{"compound": "ZrO2 (polar orthorhombic Pca2₁) doped with Sc on 6.25% of the cation sublattice and charge-balanced by vacancies on 1.56% of O sites", "system": "biaxially strained (-3%) (111) film, single Zr30Sc2O63 SQS, coherent polarization reversal by exchange of the polar and nonpolar spacer layers", "method": "DFT-r2SCAN", "remark": "not checked against measurements", "ΔEsw (switching barrier) [meV per formula unit]": 31.4, "E_reversed − E_initial (dopants fixed in place) [meV per formula unit]": 20.2, "spontaneous polarisation along c, taken as half the switched charge [μC cm⁻²]": 54.2}
{"compound": "orthorhombic Pca2₁ HfO2", "system": "(101) film, in-plane biaxial strain +2%, best (lowest) unconstrained path found for reversing P in 32 f.u.", "method": "DFT-r2SCAN", "remark": "not checked against measurements", "ΔEsw (switching barrier) [meV per formula unit]": 54.7}